Simulation summary

Crystal & Space group & Case & Method & Result \\
\hline
HOF & No. 19 & - & HSE06+D3 & volume 11.1 Å³ per atom \\
Li4Al3Si3O12Br & P-43n & - & r2SCAN, of the electrons alone, at long wavelengths & birefringence 0.000; refractive index 1.558 \\
chalcopyrite manganese silicon phosphide & - & - & r2SCAN+rVV10 & largest atomic moment 3.91 μB; magnetisation 0.00 T; lead of parallel spins over the best other order -212 meV per magnetic atom \\
NaAuZn & No. 62 & - & r2SCAN+rVV10 & magnetic moment 0.00 μB per atom \\
Al2SnTe4 & No. 5 & - & r2SCAN & magnetic moment 0.00 μB per atom \\
FeSbTe & P21/c & - & r2SCAN & largest atomic moment 1.51 μB; magnetisation 0.00 T; size of the spin polarisation at Fermi level 0.0 %; lead of parallel spins over the best other order -108 meV per magnetic atom \\
Zn3MoN4 & Pmn21 & temperature: 300 & Boltzmann equation in r2SCAN & mean lattice thermal conductivity in r2SCAN at 300 K 32.3 W/(m K); lattice thermal conductivity in its worst direction at 300 K by the Boltzmann equation in r2SCAN 29.56 W/(m K); ratio of the best direction's lattice thermal conductivity to the worst's at 300 K by the Boltzmann equation in r2SCAN 1.20; mean width of the phonons, as a share of their frequency, at 300 K by the Boltzmann equation in r2SCAN 1.1 %; share of the lattice thermal conductivity that is tunnelling between modes at 300 K by the Boltzmann equation in r2SCAN 1 % \\
cubic perovskite rubidium cadmium fluoride & - & - & r2SCAN & magnetic moment 0.00 μB per atom \\